LDA run on Hg3Sb2I2 [P-1, No. 2] (remark: doubtful: it includes the strain energy of another functional's geometry) finished: formation energy per atom = -0.21 eV per atom
PBEsol run on PtAg3 [Pm-3m], +2% biaxial strain in the (111) plane finished: density of states within about 0.2 eV of the Fermi energy = 0.308 states/eV per atom, strain-induced change in total energy = 8.558 meV per atom, direction-averaged in-plane stress σ_ip (positive for tension) = 4.234 GPa
OFR2 run on LiMgIrSn [F-43m, No. 216] finished: formation energy per atom = -0.47 eV per atom
r2SCAN run on Ir2Ni4In2BC [I4/mmm] finished: lattice parameter a = 5.569 Å, unit-cell edge length c = 8.071 Å, mass density = 11.56 g/cm³, mean nearest-neighbor separation = 2.123 Å